Simulation summary

Task: estimate the RPBE result for niobium iron antimonide half-Heusler.
Answer: spin moment of Nb 0.00 μB and spin moment of Fe 0.00 μB

Q: What does r²SCAN0 give for C15 Co$_{2}$Nb (Fd-3m)?
A: The spin moment of Nb is 0.03 μB and the spin moment of Co is 2.08 μB.

Task: estimate the rev-vdW-DF2 result for C14 Laves phase Fe$_{2}$Nb.
Answer: spin moment of Nb 0.10 μB and spin moment of Fe 1.10 μB